Computed values

formula  symmetry  functional  remark  result  experiment
Zr2Ta  C2/m  r2SCAN  -  incompressibility 105 GPa  -
TlPuSe4  P4/nbm  HSE06  -  computed E_gap 1.56 eV  -
CaPd5As2  Immm  r2SCAN  -  ε2^inter(3 eV) 8.8; ε2^inter(5 eV) 5.3  -
TlMnCl3  Pnma  r2SCAN+U+rVV10 shifted to the HSE06 gap  -  long-wavelength refractive index 2.00; ε∞ 3.99; refractive index at 589 nm 2.05; static electronic birefringence 0.013; birefringence at 589 nm 0.019; Abbe number 25  TlMnCl3 (G0, cubic perovskite, Pm-3m): refractive index = 1.9527 (at 546.1 nm, 337 K)
Tl2AgCuCl6  I4/mmm  r2SCAN+U+rVV10  -  centroid of the occupied Cu 3d PDOS (EF = 0) -3.56 eV; Cl 3p PDOS per atom integrated over occupied states 5.5; centroid of the occupied Cl 3p PDOS (EF = 0) -2.52 eV  -
Mn3Ni2RhAs3  Amm2  r2SCAN  -  ρλ figure of merit along the worst transport axis 29.9 ×10⁻¹⁶ Ω m²  -
Li4Ce3AgSe8  R-3m  r2SCAN  -  shortest Li–Se distance 2.83 Å; shortest Ce–Se distance 2.88 Å; shortest Ag–Se distance 2.91 Å  -
ZrRhIn  P-62m  r2SCAN  -  incompressibility 134 GPa  -
Ba4S3  R-3m  r2SCAN+rVV10  metallic, and in good metals electrons carry most of the heat  ratio of bulk modulus to shear modulus 2.85; longitudinal speed of sound 3.31 km/s; shear sound velocity 1.62 km/s; mean sound velocity vm 1.82 km/s; Debye temperature 161 K; amorphous limit of the lattice thermal conductivity 0.32 W/(m K)  -
V6MnFe5  Immm  r2SCAN  -  elastic stiffness C44 99.8 GPa; elastic stiffness C55 93.6 GPa; elastic stiffness C66 99.2 GPa  -
ZnInF5  C2/c  r2SCAN  -  bandgap pressure coefficient αP 7.3 meV/GPa; computed derivative of the band gap with respect to ln V -0.72 eV; computed hydrostatic deformation potential of the lowest direct gap (dE/d ln V) -0.45 eV; bulk modulus (K) 98.8 GPa  -
AgTeSe2  I4/mmm  r2SCAN  -  N(EF) with SOC 0.57 per eV per atom  -
KMnBr5  P-1  r2SCAN+U+rVV10 shifted to the HSE06 gap  -  refractive index n for 589 nm light polarised at 16° to the c axis 2.34; real part of the refractive index at 589 nm with the electric field 54° off the a axis 2.69; index of refraction at 26° to the b-axis for a wavelength of 589 nm 2.90  -
Ca3Cu6(PO4)8  P1  r2SCAN  -  V/N 12.9 Å^3/atom  -
TaMnCo  Imma  r2SCAN  -  formation energy from the elements -0.14 eV per atom  -
Cr4Ir5Zn  P4/mmm  r2SCAN  -  G-modulus 123 GPa; Young's modulus 312 GPa; Poisson's ratio 0.27; theoretical density 15.1 g cm⁻³; bulk modulus (K) 228 GPa; universal anisotropy index (5G_V/GR + KV/KR − 6) 1.1  -
Tl2Cr3Se6  C2/m  r2SCAN  -  shortest Cr–Se distance 2.52 Å; shortest Tl–Se distance 3.19 Å  -
Ti5Ir6Cu  Immm  r2SCAN  -  average Bader volume per Ti atom 8.7 Å³; average Bader volume per Ir atom 20.0 Å³; average Bader volume per Cu atom 11.5 Å³  -
BaPtPuS3  Cmcm  r2SCAN  -  electron effective mass 16.00 m_e  -
LiMnS2  Pnnm  r2SCAN  -  b-axis hole mass mh,b 0.70 m_e; hole effective mass along [001] 0.93 m_e; mh* (∥ a) 2.4 m_e  -
CoO2  C2/m  r2SCAN+U  -  Co 3d PDOS at EF (states/eV/Co atom) 0.15; O 2p PDOS at EF (states/eV/O atom) 0.13  -
CaMgRh2Ge2  P4mm  r2SCAN  -  formation energy from the elements -0.69 eV per atom  -
LiCr2VO6  R3  r2SCAN+U  -  electron effective mass 11.00 m_e  -
SrAg8Zn4  I4/mmm  r2SCAN  -  average interband ε₂ between 800 and 2500 nm 42  -